Calculated properties

compound & case & functional & result \\
\hline
TS of the protolysis RuCl4(g) + HN(CH3)2(g) → Ru(N(CH3)2)Cl3(g) + HCl(g) & on the singlet surface & ωB97X-D3(BJ) & H-Cl distance (forming bond) 1.35 Å; H–Cl Mayer bond order (forming bond) 0.81 \\
reactant-side complex (gas-phase protolysis, Sc(NH2)2Cl + NH3 → Sc(NH2)3 + HCl) & S = 0 & ωB97X-D3(BJ) & r(H–Cl) for the bond made in the reaction 3.09 Å; H–Cl Mayer BO (bond made in the reaction) 0.00 \\
gas-phase addition Mo((CH3)3CN)2(N(CH3)2)2 + HCl → Mo((CH3)3CNH)((CH3)3CN)(N(CH3)2)2Cl & - & ωB97X-D3(BJ) & r_H–Cl (broken bond, product geometry) 2.36 Å; Mayer bond order (MBO) of the cleaved H–Cl bond in the product 0.00; product Mo-Cl bond length (bond formed by the reaction) 2.53 Å; MBO(Mo–Cl) for the new bond in the product 0.87; product H-N bond length (bond formed by the reaction) 1.01 Å; MBO(H–N) for the new bond in the product 0.92 \\
the transition state of the gas-phase protolysis IrCl3 + N2H4 → Ir(NH2NH)Cl2 + HCl & triplet path, step 2 of 2 & ωB97X-D3(BJ) & r(H–Cl) for the bond made in the reaction 1.67 Å; H–Cl Mayer BO (bond made in the reaction) 0.47 \\
reactant-side complex (gas-phase protolysis, Sn(NH2)Cl + NH3 → Sn(NH2)2 + HCl) & S = 0 & ωB97X-D3(BJ) & r(H–Cl) for the bond made in the reaction 2.77 Å; H–Cl Mayer BO (bond made in the reaction) 0.03 \\
reactant-side complex (gas-phase protolysis, Sn(OH)2Cl2 + H2O → Sn(OH)3Cl + HCl) & S = 0 & ωB97X-D3(BJ) & r(H–Cl) for the bond made in the reaction 3.82 Å; H–Cl Mayer BO (bond made in the reaction) 0.00 \\